Computed values

r²SCAN run on VCoNiIr (Pmmm, no. 47) finished: resistivity times mean free path along worst axis = 13.4 ×10⁻¹⁶ Ω m², spin polarisation of current = -53 %
r²SCAN run on Sc₄Ti₂In₃N₃ (C2/c, no. 15) finished: resistivity times mean free path along worst axis = 94.9 ×10⁻¹⁶ Ω m²